DFT results

| Crystal | System | Theory | Remark | Average energy of the next-to-lowest minority-spin Ti d band within the conduction band, from the valence band edge [eV] | Lower band edge of the second-lowest Ti d minority-spin level in the CB above the VB edge [eV] | Upper edge of the second-lowest minority-spin Ti d level in the conduction band relative to the VBM [eV] | Occupation of the second-lowest Ti-d state within the conduction band (minority-spin channel) [%] | Percentage of the second-lowest minority-spin Ti d level in the conduction band localized on Ti [%] |
|---|---|---|---|---|---|---|---|---|
| F-43m InAs host with titanium incorporated at 3.12% of the indium lattice positions (5.6×10²⁰ cm⁻³) | periodic array of neutral dopants, undoped r2SCAN+rVV10 lattice, site symmetry -42m, no SOC | TASK on r2SCAN geometries | not checked against measurements; another form is close in energy, and other methods may prefer it | 2.71 | 2.50 | 3.07 | 0.0 | 42 |